First-principles data

monoclinic Cu2HgIn2S5 (Cm, no. 8), Cu antisite on the In site (CuIn), site 2a at 0.79 0 0.81, in the growth that favours it most
functional: r²SCAN with HSE06 band edges
remark: further charges may be stable
E_form (E_F at midgap): 0.59 eV

Ca3SeS2 (P-3m1), F on S's site
functional: hybrid DFT (HSE06)
(+/0) CTL above the VBM: 3.06 eV
(+/0) CTL below the CBM: 0.05 eV

gallium nitride, Ge–Zn complex (GeGa–ZnGa)
functional: DFT (r2SCAN)
lowest total energy found for defects 4.5 Å apart minus that of the nearest pair in the 0 charge state: 0.17 eV

(110)-oriented orthorhombic BaTeF6 surface (Fdd2, no. 43), 2 F (out of 3 F) termination above a half-occupied layer of F, a half-occupied layer of Te, BaF, F, F, a half-occupied layer of F, F (out of 3 F) and 2 F, from the bulk band edges
functional: hybrid DFT (HSE06)
CBM depth below vacuum: 2.54 eV